DFT-r2SCAN run on Y2Cl3I3 in P-6 (remark: doubtful: it relaxed to a cell whose proportions differ from the given one's by over 8%) finished: mean electron effective mass = 1.01 m_e